When AgBiS₂ in R3̄m is calculated with r²SCAN+rVV10 (remark: elastically unstable), the density is 5.65 g/cm³. When AgBiS2 (matildite, P-3m1) is measured, the density is 7.07 g/cm³. When KAg₂NbSe₄ in Ama2 is calculated with r²SCAN+rVV10, the density is 4.75 g/cm³.